* Cu diffusion along the coincidence interface of Ru(0001) with Si-terminated 3C-SiC(111), matched at 4:3 surface cells, rotated by 30°, SiC strained by 1.4% and 1.4%: RPBE (remark: the same calculation in r2SCAN missed its lab check; an idealized interface; metastable, as the host can rebuild around the defect) ΔE_seg (reference: most stable solute site in bulk Ru, negative = segregation favored) -0.68 eV
* S diffusion along the (11-21)[1-100] symmetric tilt grain boundary in hcp Ru: RPBE (remark: the same calculation in r2SCAN missed its lab check) ΔE_seg (reference: most stable solute site in bulk Ru, negative = segregation favored) -1.26 eV